We ran RPBE//rev-vdW-DF2 on the reaction Hf(CH3)(NH2)Cp2* → Hf(CH3)Cp2* + NH2* on Hf/N-terminated HfN(100) and found that its forward barrier E_a,fwd, referenced to the adsorbed reactant is 0.84 eV. When the splitting of surface-bound ScBr3 into surface-bound ScBr2 and Br on the Al/Sc-terminated (111) face of Al3Sc already carrying 5.2 C2H5 adsorbates per square nanometer (1.16 nm² cell) is calculated with optB88-vdW//rev-vdW-DF2 (remark: the same calculation in rev-vdW-DF2 missed its lab check on clean surfaces' barriers; the layer rearranges into a higher form than its reference, and a lower one may exist; getting through the layer probably has a higher barrier), the forward barrier E_a,fwd, referenced to the adsorbed reactant is 0.95 eV and the transition-state level on the energy profile, with the gas-phase reactant as zero is -0.56 eV. When the reaction CH3CC* → CH2CC* + H* on Si-terminated Mo5Si3(110) is calculated with optB88-vdW//rev-vdW-DF2 (remark: the same calculation in rev-vdW-DF2 missed its lab check; the barrier may be too low, as DFT didn't follow the whole path), the forward barrier E_a,fwd, referenced to the adsorbed reactant is 1.47 eV. When CH3CCHCCH* dissociation into CH2CCHCCH* + H* on ScSi(010) (Sc/Si termination, c < a < b setting) is calculated with RPBE//rev-vdW-DF2, the forward barrier E_a,fwd, referenced to the adsorbed reactant is 0.98 eV. When the reaction C2H5* → CH3* + CH2* on Al/Ru-terminated RuAl(110) is calculated with RPBE//rev-vdW-DF2, the forward barrier E_a,fwd, referenced to the adsorbed reactant is 1.11 eV. When loss of one O atom from adsorbed CO2 to the surface, forming CO* and O*, on Al-terminated Ni2Al3(10-11) is calculated with optB88-vdW//rev-vdW-DF2 (remark: the same calculation in rev-vdW-DF2 missed its lab check), the forward barrier E_a,fwd, referenced to the adsorbed reactant is 0.67 eV and the transition-state level on the energy profile, with the gas-phase reactant as zero is -1.33 eV. When the reaction AlH(CH3)2* → Al(CH3)2* + H* on Al/Rh-terminated RhAl(110) precovered with 7.9 CH3 per nm² (1.01 nm² cell) is calculated with RPBE//rev-vdW-DF2 (remark: the surface itself rearranges; the layer rearranges into a higher form than its reference, and a lower one may exist), the forward barrier E_a,fwd, referenced to the adsorbed reactant is 1.17 eV and the transition-state energy relative to the separately adsorbed products is 0.54 eV. We ran rev-vdW-DF2 on the reaction Al(CH3)3* → Al(CH3)2* + CH3* on Al-terminated γ-TiAl(110) precovered with 17.5 Al per nm² (1.37 nm² cell) (remark: this method missed its lab check on clean surfaces' barriers; an adsorbed state may be short-lived) and found that its forward barrier E_a,fwd, referenced to the adsorbed reactant is 0.06 eV and its transition-state energy relative to the separately adsorbed products is 0.14 eV.